First-principles data

1. hexagonal TaGeSe2 (No. 194): DFT (r2SCAN) bulk modulus B_0 70 GPa
2. tetragonal La3Cu2O7 (No. 139): DFT (PBEsol) bulk modulus B_0 174 GPa
3. rhombohedral ordered Cd0.75Zn0.25Se (No. 160): hybrid DFT (HSE06) bulk modulus B_0 52 GPa
4. trigonal silicon diselenide (No. 164): PBEsol+D3(BJ) bulk modulus B_0 54 GPa
5. orthorhombic MgCdZn3Se5 (No. 44): PET-MAD-S 1.6 (machine-learned potential) bulk modulus B_0 55 GPa
6. trigonal CsMgIrCl6 (No. 149): PET-MAD-S 1.6 (machine-learned potential) bulk modulus B_0 20 GPa
7. RuPtPdNi5 (P4/mmm): PET-OMat-S (machine-learned potential) bulk modulus B_0 189 GPa
8. trigonal PtNi3Cu2 (No. 164): PET-OMat-S (machine-learned potential) bulk modulus B_0 184 GPa
9. rhombohedral YPd2Zn (No. 166): PET-OMAD-S (machine-learned potential) bulk modulus B_0 95 GPa
10. trigonal Ga7AlTeSe7 (No. 156): MACE-MPA-0+D3(BJ) (machine-learned potential) bulk modulus B_0 36 GPa
11. TiMnCo6 (P4/mmm): MACE-MPA-0 (machine-learned potential) bulk modulus B_0 152 GPa
12. orthorhombic ordered Sr0.25Ca0.75S (No. 65): PET-OMat-S (machine-learned potential) bulk modulus B_0 55 GPa
13. Co2In2SnSb (R3m): MACE-MPA-0 (machine-learned potential) bulk modulus B_0 85 GPa
14. monoclinic La4AgPdSn8 (No. 8): MACE-MPA-0 (machine-learned potential) bulk modulus B_0 61 GPa
15. Mg4Pt2PdCu (R-3m): DFT (r2SCAN) bulk modulus B_0 111 GPa
16. Heusler VNi2Al: DFT (r2SCAN) bulk modulus B_0 200 GPa
17. orthorhombic Ti3Co5 (No. 65): MACE-MPA-0 (machine-learned potential) bulk modulus B_0 179 GPa
18. tetragonal Y2Ni3MnGe4 (No. 115): MACE-MPA-0 (machine-learned potential) bulk modulus B_0 97 GPa
19. trigonal ordered AlTe0.5Se0.5 (No. 156): rev-vdW-DF2 bulk modulus B_0 27 GPa
20. trigonal Ta3V2CN4 (No. 156): DFT (PBEsol) bulk modulus B_0 339 GPa
21. hexagonal ordered Hf0.25Zr0.75P (No. 187): PET-OMAD-S (machine-learned potential) bulk modulus B_0 139 GPa
22. C5H5Cl3GaN (P21/c): HSE06+D3(BJ) bulk modulus B_0 10 GPa
23. Ni3AgCu2Al2 (Pmmm): EAM (force field) bulk modulus B_0 97 GPa
24. tetragonal carbon dioxide (No. 136), P42/mnm starting geometry: r²SCAN+rVV10 bulk modulus B_0 11 GPa [experimental value: CO2 (I, Pa-3): bulk modulus 6 GPa (high-pressure phase, zero-pressure value)]